First-principles data

According to BEEF-vdW, Ba4Zn3Al (Pmm2) (+0.75% shear strain between [100] and [001]) has an electronic density of states near the Fermi level (within about 0.2 eV) of 0.806 states/eV per atom.